Rh3Zn in I4/mmm, no. 139; HSE; DOS within ~0.4 eV of EF: 0.533 states/eV per atom
SbAsS3 in Pnma, no. 62, Br substitutional on S (Br(S)) (2-fold site), 1 in every 24 substituted; HSE06+D3(BJ) (remark: doubtful); ΔE_sub: 0.47 eV